Computed values

| Crystal | Space group | Case | Theory | Remark | Result |
|---|---|---|---|---|---|
| trigonal V3Ta3CN2 | P3m1 | - | PBEsol | - | ΔHf -0.83 eV per atom |
| half-Heusler IrTiAs | F-43m | under biaxial strain of +0.5% in the (001) plane | HSE06 | - | calculated VBM–CBM gap 1.50 eV |
| trigonal AlGa2Ni2 | P-3m1 | - | GAM | - | atomic volume 14.0 Å^3/atom |
| tetragonal RhRu | I41/amd | - | PET-OMat-S (machine-learned potential) | - | atomic volume 13.9 Å^3/atom |
| zinc-blende BP | F-43m | -0.8% uniaxial strain along [001] | PET-MAD-S 1.6 (machine-learned potential) | - | lowest ω_opt(Γ) (< 0 if imaginary) 807.6 cm⁻¹ |
| Sr2YAgSe4 | P2/m | - | MS0 | - | CBM effective mass 0.47 m0 |
| hexagonal IrTaGe | P-62m | - | PBEsol | - | lowest ω_opt(Γ) (< 0 if imaginary) 43.11 cm⁻¹ |
| cubic BiKRbCs | F-43m | - | PET-MAD-S 1.6+D3(BJ) (machine-learned potential) | - | ΔHf -0.55 eV per atom |
| tetragonal GaPtCoTi | I-4m2 | pressurized to 4 GPa | HSE06 | without LO-TO splitting | highest-frequency Γ mode without LO–TO splitting 298 cm⁻¹ |
| TiN | P-6m2 | on the lattice of MoN | OFR2 | - | magnetic moment 0.40 μB/atom |
| Ga3AlBP5 | R3m | - | PBEsol | - | atomic volume 18.5 Å^3/atom |
| tetragonal Ca4Cl3FAt4 | I-42m | - | DD-RSH-CAM | - | calculated minimum direct energy gap 4.792 eV |